DFT results

transition-state theory on rev-vdW-DF2//r2SCAN+rVV10 predicts that MoCl5 adsorbed on a full inhibitor layer of ethanol (bound by EtOH + OH* → C2H5O* + H2O; 5.6 per nm²), less one molecule per cell, on Cu2O(100) with 5.6 bridging OH per nm² (a model of copper's native oxide) (1.43 nm² cell) (remark: not checked against measurements; with estimated vibrations) has an Arrhenius activation energy of molecular desorption at 400 °C of 1.05 eV, a lg(k_des/s⁻¹), molecular desorption, T = 250 °C of 7.3, a lg(k_des/s⁻¹), molecular desorption, T = 400 °C of 9.6 and a lg(k_des/s⁻¹), molecular desorption, T = 550 °C of 11.0. transition-state theory on PBE0-D3(BJ) predicts that the gas-phase reaction MoOBr3 + NH3 → MoOBr2(NH2) + HBr (remark: not checked against measurements; the barrier from the reactants' complex may be much higher) has a log10 of the effective first-order rate constant in s⁻¹ for 100 Pa of coreactant at 200 °C of -3.2, a log10 of the effective first-order rate constant in s⁻¹ for 100 Pa of coreactant at 300 °C of -2.2 and a log10 of the effective first-order rate constant in s⁻¹ for 100 Pa of coreactant at 400 °C of -1.5.